Calculated properties

## tetragonal Ti3NbNi2 (P4/mmm)
optB86b-vdW results
calculated bandgap: 0.00 eV

## rhombohedral LiLaNI (R3m), with the lattice vectors of LiLaNBr
r2SCAN0 results
calculated bandgap: 3.92 eV

## orthorhombic ordered AlP0.5Sb0.5 (Pmc2_1)
CAM-B3LYP results
calculated bandgap: 4.15 eV

## triclinic Mg2Cd2SeS3 (P1)
rev-vdW-DF2 results
calculated bandgap: 1.62 eV

## hexagonal SrZnSi (P6_3/mmc)
vdW-DF-cx results
calculated bandgap: 0.00 eV

## cubic Sc2CuPd (Fm-3m)
r2SCAN meta-GGA results
calculated bandgap: 0.00 eV

## CsCl-type MnPd, ε_biax = -2.4% in the (001) plane
TM results
remark: not the ground state
calculated bandgap: 0.00 eV
experiment: unstrained MnPd (P4/mmm): band gap = 0 eV (metallic, no gap)

## cubic Pd2AlSn3 (Pn-3m)
HSE06 hybrid DFT results
calculated bandgap: 0.00 eV